{"compound": "BaRhPdInPb", "space_group": "P4/nmm", "system": "(103) surface", "method": "DFT (r2SCAN)", "work function [eV]": 3.5}
{"compound": "Ba₂Sc₈Mg₃Ir₅", "space_group": "I4/mmm, no. 139", "system": "(0 0 1)-oriented surface", "method": "DFT (r2SCAN)", "work function [eV]": 2.2}
{"compound": "LaNiGa", "space_group": "P4/nmm, no. 129", "system": "(0 0 1)-oriented surface, NM calculation", "method": "DFT (PBEsol)", "work function [eV]": 2.3}
{"compound": "ε-Fe2N-type ditungsten carbide", "system": "(101̄1)-oriented surface", "method": "DFT (r2SCAN)", "work function [eV]": 4.0, "experiment": "W2C (phase not stated): work function = 4.58 eV (thermionic emission)"}
{"compound": "Rh₄AgIn₅", "space_group": "P4/m, no. 83", "system": "(1 2 1)-oriented surface", "method": "r2SCAN+rVV10", "work function [eV]": 4.7}
{"compound": "RbMo₂O₆", "space_group": "Cmmm, no. 65", "system": "(0 1 0)-oriented surface", "method": "DFT (r2SCAN)", "work function [eV]": 1.5}
{"compound": "Ra6AgS5", "space_group": "P-3m1", "system": "(01-14) surface", "method": "r2SCAN+rVV10", "work function [eV]": 1.9}
{"compound": "Ti₂Ga₂O", "space_group": "R3̄m, no. 166", "system": "(011̄2)-oriented surface", "method": "DFT (r2SCAN)", "work function [eV]": 3.4}
{"compound": "LiTiPt2", "space_group": "Fm-3m", "system": "(221) surface", "method": "DFT (r2SCAN)", "work function [eV]": 4.1}
{"compound": "Pt₄Cu", "space_group": "I4/m, no. 87", "system": "(2 3 1)-oriented surface", "method": "DFT (r2SCAN)", "work function [eV]": 5.4}
{"compound": "SrIrIn₄", "space_group": "Pmma, no. 51", "system": "(0 1 1)-oriented surface", "method": "DFT (r2SCAN)", "work function [eV]": 2.9}
{"compound": "Al3Mo8N16", "space_group": "R-3m", "system": "(0001) surface", "method": "DFT (r2SCAN)", "work function [eV]": 7.1}
{"compound": "Li3Ni2ZnAs3", "space_group": "Amm2", "system": "(120) surface, no spin", "method": "r2SCAN+rVV10", "work function [eV]": 3.7}
{"compound": "ZrIr₂Pt", "space_group": "P4/mmm, no. 123", "system": "(1 1 0)-oriented surface", "method": "DFT (r2SCAN)", "work function [eV]": 4.4}
{"compound": "Ni₂RhGe₃", "space_group": "Cmmm, no. 65", "system": "(1 1 1)-oriented surface, NM calculation", "method": "DFT (r2SCAN)", "work function [eV]": 4.8}
{"compound": "OsIr₂", "space_group": "Cmcm, no. 63", "system": "(0 1 0)-oriented surface", "method": "r2SCAN+rVV10", "work function [eV]": 5.5}
{"compound": "Ti₃SiN₂", "space_group": "P6₃/mmc, no. 194", "system": "(101̄2)-oriented surface", "method": "DFT (r2SCAN)", "work function [eV]": 3.5}
{"compound": "ZrIrGa₂", "space_group": "Cmcm, no. 63", "system": "(0 1 0)-oriented surface", "method": "DFT (r2SCAN)", "work function [eV]": 4.6}
{"compound": "Mo₂NiPt", "space_group": "Pmma, no. 51", "system": "(1 1 2)-oriented surface, NM calculation", "method": "DFT (r2SCAN)", "work function [eV]": 4.8}
{"compound": "Pt₃B", "space_group": "P222₁, no. 17", "system": "(0 1 0)-oriented surface", "method": "DFT (r2SCAN)", "work function [eV]": 5.4}
{"compound": "FeRh2Zn", "space_group": "Fm-3m", "system": "(331) surface", "method": "DFT (r2SCAN)", "work function [eV]": 4.5}
{"compound": "Sc₂ZrMoN₄", "space_group": "P1̄, no. 2", "system": "(1 2 1)-oriented surface", "method": "DFT (r2SCAN)", "work function [eV]": 2.4}
{"compound": "Dy3RuGa3", "space_group": "C2/m", "system": "(20-1) surface", "method": "DFT (r2SCAN)", "work function [eV]": 3.0}
{"compound": "Ti5W4Al2B4C5", "space_group": "P63/mmc", "system": "(10-10) surface", "method": "DFT (PBEsol)", "work function [eV]": 4.1}